Computed values

SnGe6Se3Te4 (No. 8), neutral vacant tellurium site (Vac_Te) (site 1 of 4), 42 atoms per supercell, pure elements as reference by optB88-vdW (remark: doubtful: it includes the strain energy of another functional's geometry) => defect formation energy 2.20 eV
Zn6S5Se (No. 5), (100) face, thickness t = 11.5 Å by PBEsol => surface energy per unit area 0.53 J/m²
Hf2Nb2CN3 (No. 10), (110) face, thickness t = 8.0 Å by r2SCAN => surface energy per unit area 2.14 J/m²
In2TeSe (No. 164) by HSE06+D3 => computed bandgap 0.97 eV
Ba3ZnN2O (P4/mmm), (110) surface, 5.7 Å film by HSE06 => computed lowest direct band-gap energy E_dir 1.447 eV
La2Pd3IrSn4 (No. 21), nickel incorporated on the palladium sublattice (Ni_Pd) (4-fold site), 1 out of 9 by PBEsol => substitution energy E_sub 0.67 eV
Ti2C (No. 141), germanium incorporated on the carbon sublattice (Ge_C), 1 out of 8 by r2SCAN => DOS within ~0.4 eV of EF 0.574 states/eV per atom
SrCaTe4 (No. 125) by HSE06 => ΔHf -1.24 eV atom⁻¹